DFT results

hybrid DFT (HSE06) run on C vacancy near the interface of SiO2 on 4H-SiC(11-20), 0.8 Å into the 4H-SiC from interface 2, at a site bonded to 1 O + 3 Si (remark: one site in one model; the defect moves or rebonds away from this site) finished: net spin moment (charge state 0) = 0.00 μB, shortest distance across the vacancy, O-Si (charge state 0) = 1.73 Å
hybrid DFT (HSE06) run on V_O–N complex (2 N in place of 2 O next to the vacancy) near the a-SiO2/a-InGaZnO4 interface in model 2, d_int = 1.3 Å (in a-InGaZnO4, from interface #2) (remark: one site in one model) finished: net spin moment (charge state +2) = 2 μB, largest Hirshfeld spin of one atom, on N (charge state +2) = 0.83 μB
hybrid DFT (HSE06) run on an O vacancy near the interface of amorphous Al2O3 on amorphous InGaZnO4, 0.6 Å into the amorphous Al2O3 from interface 1, at a site bonded to 3 Al (remark: one site in one model) finished: net spin moment (charge state +2) = 0.00 μB, shortest distance across the vacancy, Al-Al (charge state +2) = 4.13 Å